Calculations on yttrium tungsten arsenide (YWAs3) in P21/m, no. 11 (-1.5% biaxial strain in (001), no Poisson relaxation) with MVS yield an onset of strong absorption (10 per μm) of 0.663 eV, a reflectance at 589 nm of 38.31 %, a refractive index at 589 nm of 2.701, an extinction coefficient at 589 nm of 1.954, a refractive index at 193 nm of 1.649 and an extinction coefficient at 193 nm of 1.607.